crystal & symmetry & system & functional & result \\
\hline
Y2Pt4Ga3Si & #115 & lead-on-silicon substitution, 1 in 4 & rMS-RPBEl & electronic density of states near the Fermi level (within about 0.4 eV) 0.452 states/eV per atom \\
V3Mn4Si & #166 & - & SOGGA & electronic density of states near the Fermi level (within about 0.4 eV) 0.633 states/eV per atom; electron spin polarization in an energy window around E_F -26.41 %; largest atomic spin magnetic moment 0.540 μB \\